Calculations on substitutional Mg on the Al site in theta-alumina (minimum-energy configuration at every charge state) with HSEsol (remark: not checked against measurements) yield a P_min (q = -1, E_F at VBM), lowest principal value of the elastic dipole tensor P_ij (P > 0 for expansion) of 5.8 eV, an intermediate principal double-force moment of the defect (elastic dipole, positive = expansive), charge -1, Fermi level at the top of the valence band of 6.0 eV and a maximum eigenvalue of the elastic dipole tensor P_ij for q = -1 and E_F = E_VBM (positive = expansive) of 8.3 eV. Calculations on gaseous SiF(NHMe) (name: fluoro(methylamido)silicon) with binary-encounter-Bethe (BEB) theory on Hartree-Fock orbitals with an ωB97M-V threshold (remark: not checked against measurements) yield a total ionization cross section at an incident electron energy of 10 eV of 0.0844 Å², a total ionization cross section at an incident electron energy of 12 eV of 0.556 Å², a total ionization cross section at an incident electron energy of 15 eV of 1.37 Å², a total ionization cross section at an incident electron energy of 20 eV of 2.99 Å², a total ionization cross section at an incident electron energy of 30 eV of 5.73 Å² and a total ionization cross section at an incident electron energy of 50 eV of 8.09 Å². With DFT (r2SCAN), we obtain for wurtzite AlN alloyed with B and Lu at 4.17% and 4.17% of the cation sites, respectively (relaxed lattice parameters and positions (zero stress), one Al44B2Lu2N48 SQS, no configurational averaging) (remark: the same calculation in r2SCAN+rVV10 missed its lab check) an ordinary component of the high-frequency dielectric tensor, E ⊥ c of 4.34 and an ε∞ (E ∥ c) of 4.51. Calculations on h-BN-like Al0.67Sc0.33N with 8.33% Ga substitution on the cation sublattice, layers constrained to be planar (relaxed lattice parameters and positions (zero stress), one Al28Sc16Ga4N48 SQS, no configurational averaging) with r²SCAN+rVV10 yield an ECN of Al of 4.5, a d_mean(Al), bond length of 1.975 Å, an ECN of Sc of 4.8, a d_mean(Sc), bond length of 2.111 Å, an ECN of Ga of 4.4 and a d_mean(Ga), bond length of 2.013 Å. With RPBE + Boltzmann transport with electron-phonon scattering, we obtain for half-Heusler MgCuSb (remark: the same calculation in r2SCAN missed its lab check) an intrinsic (phonon-limited) resistivity ρ at 295 K of 21.2 uOhm cm and an electron mean free path λ at 295 K, from the ρλ product and the phonon-limited resistivity of 19.0 nm. Calculations on a free-standing (110) film of 3 cation layers cut from polar orthorhombic (Pca21) ZrO2 (polar axis c, bare) with r²SCAN+rVV10 (remark: not checked against measurements; the film left that phase as it relaxed, and what it became depends on the search) yield a surface excess energy per unit area relative to the parent crystal, averaged over both sides of 1.785 J m⁻², an energy difference E − E_m (m: bulk monoclinic P21/c phase) of 1415.0 meV per cation and an abs(E_vac(top face) − E_vac(bottom face)) of 0.00 eV. With r²SCAN ΔSCF on r²SCAN+rVV10 geometries, we obtain for a C atom (in C2H5S; bonded to 3 H and C) of reacted EtSH (split into C2H5S (on In) and H (on O)) on uncovered (111) face of In2O3 in its bixbyite form (areal coverage of 0.56 per square nanometer) (remark: not checked against measurements; other products may be lower) a C 1s binding energy shift relative to C bonded to 3 H and C in gas-phase ethanethiol of -0.80 eV, an initial-state part of the C 1s shift (relative to C bonded to 3 H and C in gaseous EtSH) of 0.39 eV and a final-state (screening) part of the C 1s shift (relative to C bonded to 3 H and C in gaseous EtSH) of -1.19 eV. With ωB97X-D3(BJ), we obtain for gaseous GaCl2(OSiH3)⁻ (doublet, anion of: dichloro(siloxo)gallium) a shortest Ga–Cl bond length (central atom to ligand) of 2.253 Å, a maximum Ga–Cl distance (central atom to ligand) of 2.265 Å, a gallium–oxygen distance of 1.854 Å, a bond angle ∠(Cl–Ga–Cl) of 108 degrees, a smallest ∠(Cl–Ga–O) of 104 degrees and a maximum Cl–Ga–O valence angle of 107 degrees. Calculations on ZrNi2Al5 in I4/mmm (relaxed using the r2SCAN functional) with DFT (r2SCAN) yield a ballistic conductance per unit area across the (001) plane of 0.300 ×10¹⁵ S/m², a ballistic conductance per unit area across the (100) plane of 0.514 ×10¹⁵ S/m², a ballistic conductance per unit area across the (110) plane of 0.521 ×10¹⁵ S/m², a ballistic conductance per unit area across the (101) plane of 0.501 ×10¹⁵ S/m² and a ballistic conductance per unit area across the (111) plane of 0.513 ×10¹⁵ S/m². With PBE0-D3(BJ), we obtain for the gas-phase reaction AlBr3(CO) → AlBr3 + CO (remark: this method missed its lab check) a DH_298 (bond dissociation enthalpy) of 53.2 kJ mol⁻¹ and a ΔS of reaction at T = 298 K and p = 1 bar of 137 J/(mol K). Calculations on the reaction Ti(N(CH3)2)4(g) + Si2H6(g) → TiSi2(s) + 4 CH3NCH2(g) + 5 H2(g) with ωB97M(2) with measured sublimation enthalpies and rev-vdW-DF2's formation energy of the solid (remark: the same calculation in ωB97M-V missed its lab check) yield a ΔH_r at 298 K of 3.52 eV. With transition-state theory on ωB97M-V//r²SCAN+rVV10, we obtain for the reaction O-H* + HfCl4 → O-HfCl3* + HCl at a full inhibitor layer of aniline (bound by aniline + OH* → C6H6N* + H2O; 4.2 per nm²) on amorphous HfO2 surface bearing 6.7 OH groups per nm² (lateral cell area 1.19 nm², under 10 Pa of gas) (remark: not checked against measurements; one patch of a glass that a learned potential made; with estimated vibrations) an Arrhenius activation energy of the reaction from the adsorbed state at 250 °C of 0.94 eV, a log10 of the first-order rate constant for reaction of the adsorbed species, in s⁻¹, at 250 °C of 4.1, a log10(k_−1/s⁻¹) for the reverse step at 250 °C of -1.6, an Arrhenius-form activation energy for release of the gaseous product from the surface at 250 °C of 0.17 eV, a log10 of the rate coefficient for desorption of the gaseous product in s⁻¹ at 250 °C of 12.6 and a lg of the reactive collision probability at the surface at 250 °C of -8.0. Calculations on (2,4-dimethylpentadienyl)(ethylcyclopentadienyl)ruthenium adsorbed on dried amorphous SiO2, with strained, exposed Si and 1.4 free OH per nm² (molecular adsorbate, areal density 0.69 nm⁻²) with HSE06-D3//r²SCAN+rVV10 (remark: the same calculation in r2SCAN+rVV10 missed its lab check; one small patch, and a learned potential made the glass; the surface is metastable, as it has a lower form) yield an electronic adsorption energy ΔE_ads, exothermic negative of -1.13 eV. Calculations on the gas-phase reaction Cu(dmap) → Cu + dmap (dmap: 1-dimethylamino-2-propoxo) with ωB97M-V//PBE0-D3(BJ) (remark: not checked against measurements) yield a DH_298 (bond dissociation enthalpy) of 304.7 kJ mol⁻¹, a G(products) − G(reactants) at 298 K and 1 bar of 262 kJ mol⁻¹, a G(products) − G(reactants) at 500 K and 1 bar of 233 kJ mol⁻¹ and a G(products) − G(reactants) at 700 K and 1 bar of 204 kJ mol⁻¹. With r²SCAN+rVV10, we obtain for a shorted capacitor of wurtzite AlN (0001) between Cr(110) electrodes (8 cation planes thick, bcc Cr strained to fit the film, abrupt single-domain model, planes counted from the interface that the polarization points away from) (remark: not checked against measurements) a layer-averaged cation Bader charge (cation layer 1) of 2.38 e, a layer-averaged cation Bader charge (cation layer 2) of 2.40 e, a layer-averaged cation Bader charge (cation layer 3) of 2.39 e, a layer-averaged cation Bader charge (cation layer 4) of 2.40 e, a layer-averaged cation Bader charge (cation layer 5) of 2.40 e and a layer-averaged cation Bader charge (cation layer 6) of 2.40 e. With LC-ωPBE-D3(BJ)/SMD//B3LYP-D4, we obtain for aqueous-phase scission of the silicon–oxygen bond in Si(OH)3-OSi(OH)3 (a molecular model for SiO2) by the HF2⁻ ion (2 extra explicit H2O, [etchant] = 1 M, associative pathway) (remark: this method missed its lab check) a Gibbs free energy of the reactant complex relative to the separated reactants at 25 °C of -4.8 kJ mol⁻¹, a Gibbs energy of activation Δ‡G for TS1 measured from the isolated reactants (formation of the Si-F bond, 25 °C) of 40.1 kJ mol⁻¹, a relative Gibbs energy of the intermediate adduct (25 °C, separated reactants taken as zero) of 22.6 kJ mol⁻¹, a ΔG(separated reactants → TS2) for Si–O bond cleavage with transfer of hydrogen at 25 °C of 34.3 kJ mol⁻¹ and a free energy of the product complex with respect to the isolated reactants at 25 °C of 5.4 kJ mol⁻¹. Calculations on the gas-phase reaction HfI4 + Si(CH3)(OSiH3)3 → Hf(CH3)I3 + SiI(OSiH3)3 (second reactant: a molecular model of a methyl; surface modeled: a low-k organosilicate) with PW6B95-D3(BJ)//ωB97X-D3(BJ) (remark: not checked against measurements) yield a Δ_rH(298 K) of 109.0 kJ mol⁻¹. Calculations on the Sc interstitial in silicon-I (minimum-energy configuration at every charge state) with DD-r²SCAN yield a relaxation volume for q = +2, E_F at the VBM of 16.2 Å3, a V_rel (q = +2, E_F = CBM) of 10.7 Å3, a dΔE_f/dε for (001) in-plane biaxial strain (positive in tension), q = +2, ε_F = 0 at the VBM of -127 meV/%, a minimum ∂E_form/∂ε over orientations, uniaxial tension along [110] with lateral relaxation, charge state +2, Fermi level at E_v of -61 meV/% and a max ∂E_form/∂ε for [110] uniaxial stress, tension positive, maximum taken over orientations, charge state q = +2, ε_F = VBM of -57 meV/%. Calculations on a C atom (bonded to 3 H and C) of gaseous (1,3-cyclohexadiene)(methylcyclopentadienyl)iridium (Ir(MeCp)(chd)) (isolated-molecule calculation) with HSE06 ΔSCF on r²SCAN+rVV10 geometries (remark: its lab check passed, but lacked some of these elements) yield a binding energy E_b of the carbon 1s level with respect to the vacuum level on a scale anchored to one measured peak of 290.63 eV and a C 1s core-level shift with respect to C bound to 4 H atoms in gaseous CH4 of -0.21 eV. With r²SCAN+rVV10//rev-vdW-DF2, we obtain for RuOCp adsorbed on Ru(10-11) (remark: the same calculation in rev-vdW-DF2 missed its lab check) a formation energy taking Ru(s), CH4(g), H2O(g) and H2(g) as the reference states of 4.57 eV. Calculations on a Zn atom (neighbours O at 1.92, 1.97 and 2.02 Å; nearest metal Zn at 2.79 Å; 2.13 Å from the defect) at an O vacancy (charge +1; the missing O was bonded to 1 In, 1 Ga and 2 Zn; nearest metals Ga at 1.8 Å, Zn at 2.1 Å, In at 2.3 Å, Zn at 2.7 Å and Ga at 3.5 Å) in amorphous InGaZnO4 (cooled at 270 K/ps) with LAK on r²SCAN geometries (remark: not checked against measurements; a learned potential made the glass; it may ionize in a larger cell; the isotropic part lacks core polarization; this form is never the stable one in HSE06) yield a ⁶⁷Zn isotropic hyperfine parameter A_iso of 127 MHz, a smallest-magnitude principal component of the zinc-67 hyperfine interaction of 119 MHz, a ⁶⁷Zn hyperfine coupling A_yy (intermediate-magnitude principal value) of 121 MHz and a principal value of A(⁶⁷Zn) with the largest magnitude of 140 MHz. Calculations on fluorite-type platinum dialuminide with DFT (PBEsol) (remark: not checked against measurements) yield a ballistic conductance per unit area across the (001) plane of 0.930 ×10¹⁵ S/m², a ballistic conductance per unit area across the (110) plane of 0.900 ×10¹⁵ S/m², a ballistic conductance per unit area across the (111) plane of 0.932 ×10¹⁵ S/m² and a direction-averaged specific Sharvin conductance of 0.920 ×10¹⁵ S/m². Calculations on [Ru(SO4)(H2O)5]⁺(aq) (octahedral, doublet, ligand bound by 1 sulfuryl O; ligand, in any protonation state: sulfate) with B3LYP-D4/C-PCM with no outer waters yield a bond length from Ru to the ligand's sulfuryl O of 1.984 Å, a d_min(Ru–OH2) of 2.046 Å and a longest Ru–OH2 bond length of 2.094 Å. Calculations on the reaction FC6H4NH2 → C6H5FN* + H* (by N-H scission) on bare copper(111) (lateral cell area 0.88 nm², under 10 Pa of gas) with transition-state theory on optB88-vdW//r²SCAN+rVV10 (remark: r2SCAN+rVV10 missed its lab check on sticking probabilities) yield an Arrhenius activation energy of the reaction from the adsorbed state at 250 °C of 1.47 eV, a log10 of the first-order rate constant for reaction of the adsorbed species, in s⁻¹, at 250 °C of -1.1, a log10(k_−1/s⁻¹) for the reverse step at 250 °C of 4.1 and a lg of the reactive collision probability at the surface at 250 °C of -10.0.